DFT results

compound  symmetry  system  theory  remark  magnetic moment [μ_B/atom]
cubic TbAs (terbium monoarsenide)  Fm-3m  under uniaxial strain of +1% in the [110] direction, other dimensions fixed  GGA-PBEsol  -  2.99
trigonal titanium chromium nitride (TiCrN2)  P3m1  +0.75% axial strain in the [0001] direction  vdW-DF-cx  -  0.56
KLaFeBiO6  F-43m  on the lattice of KLaFeNbO6  GGA-PBEsol  -  0.26
orthorhombic platinum manganese iron oxide (PtMnFeO4)  Imma  -  PBE+U  -  0.14
monoclinic CrPdOSe  Pm  -0.8% axial strain in the [001] direction  WC  -  0.00
HfVN2  P4/mmm  -3.6% uniaxial strain along [100]  r²SCAN  not the ground state  0.53
tetragonal Sr2MnSi2O8  P4bm  -  PBE+U  -  0.23
ilmenite-type manganese metagermanate  R-3  (0001) in-plane biaxial strain of +2.4%  PBE+U  -  0.00